{"compound": "rhombohedral Ga2O3(01-12) with a Ta(100) overlayer", "method": "r2SCAN+rVV10", "remark": "this method failed a lab check: work of separation", "interfacial work of separation [J/m²]": 3.01}
{"compound": "Ti4ZnGa3", "space_group": "Fmmm, #69", "method": "DFT (r2SCAN)", "B_0 [GPa]": 127}
{"compound": "AlAs1−xSbx (x = 0.125)/Al0.75Ga0.25As0.9375Sb0.0625 on GaAs(001)", "method": "HSE06 with spin–orbit coupling", "conduction band discontinuity ΔE_c (positive if higher in the second layer) [eV]": 0.152, "valence band discontinuity ΔE_v (positive if higher in the first layer) [eV]": 0.00995, "calculated band gap E_g of the first layer [eV]": 1.62, "calculated band gap E_g of the second layer [eV]": 1.79}
{"compound": "Fm-3m PbSe(110) on P212121 KAs(001)", "method": "r2SCAN+rVV10", "interfacial work of separation [J/m²]": 0.644, "smallest cross-interface atomic separation [Å]": 3.03, "interface dipole potential [eV]": 2.08}
{"compound": "CuGaS2(110) with a RbO(001) overlayer, fit 2", "method": "r2SCAN+rVV10", "interfacial work of separation [J/m²]": 0.309, "smallest cross-interface atomic separation [Å]": 3.22, "interface dipole potential [eV]": -2.77}
{"compound": "NiGe/InGaAs2(001) metal-semiconductor junction", "method": "DFT (r2SCAN)", "interface energy [J/m²]": 1.14}
{"compound": "GeS(001)/tetragonal ZrO2(100) heterojunction", "method": "r2SCAN+rVV10 with HSE06 band edges", "valence band discontinuity ΔE_v (positive if higher in the film) [eV]": 2.68, "conduction band discontinuity ΔE_c (positive if higher in the film) [eV]": -1.32}
{"compound": "TaO2(100)/Mg4Nb2O9(0001)", "method": "r2SCAN+rVV10 with HSE06 band edges", "remark": "this method failed a lab check: a barrier's change between two metals on one substrate", "Schottky barrier Φ_n [eV]": 2.18, "Schottky barrier Φ_p [eV]": 3.07}
{"compound": "MgCuGa", "space_group": "Amm2", "method": "DFT (r2SCAN)", "modulus of elasticity in shear [GPa]": 42, "elastic modulus (E) [GPa]": 107}
{"compound": "Ni3Se2(01-12)/GaAs(100), fit 2", "method": "r2SCAN+rVV10 with HSE06 band edges", "remark": "this method failed a lab check: a barrier's change between two metals on one substrate", "Schottky barrier Φ_n [eV]": 0.757, "Schottky barrier Φ_p [eV]": 0.549}
{"compound": "SrZnF4(001)/Cu2WS4(001) heterojunction", "method": "r2SCAN+rVV10 with HSE06 band edges", "valence band discontinuity ΔE_v (positive if higher in the film) [eV]": -3.28, "conduction band discontinuity ΔE_c (positive if higher in the film) [eV]": 2.07}
{"compound": "Fm-3m Al(110) on P63/mcm Hf5Ge3(10-10)", "method": "r2SCAN+rVV10", "interfacial work of separation [J/m²]": 3.25, "smallest cross-interface atomic separation [Å]": 2.58, "Φ(film) − Φ(substrate) [eV]": 0.321}
{"compound": "2H-CuAlO2", "space_group": "P63/mmc", "method": "DFT (r2SCAN)", "modulus of elasticity in shear [GPa]": 89, "elastic modulus (E) [GPa]": 230}
{"compound": "SrZrO3/LaInO3 on LaScO3(001)", "method": "a dielectric-dependent hybrid with spin–orbit coupling", "remark": "this method failed a lab check: barrier for electrons", "conduction band discontinuity ΔE_c (positive if higher in the second layer) [eV]": -0.297}
{"compound": "Zr5GaSn3(11-22) surface", "space_group": "P6_3/mcm, #193", "method": "DFT (r2SCAN)", "specific surface energy [J/m²]": 1.62}
{"compound": "Fddd RuAl2(001) on F-43m InP(111)B", "method": "r2SCAN+rVV10 with HSE06 band edges", "valence band discontinuity ΔE_v (positive if higher in the film) [eV]": 1.13, "conduction band discontinuity ΔE_c (positive if higher in the film) [eV]": 0.341}